First-principles data

CaRh2O4 in Pnma by r²SCAN, of the electrons alone, at long wavelengths => RI 2.803, optical anisotropy Δn 0.181
hübnerite (manganese(II) tungstate), (010) facet by r²SCAN+U => ionization potential 6.04 eV